Calculated properties

According to GAM, a neutral Zr-on-As antisite (6-fold site) in ZrTiAs2 (R3m) (28-atom cell) has a density of states within about 0.4 eV of the Fermi energy of 0.593 states/eV per atom.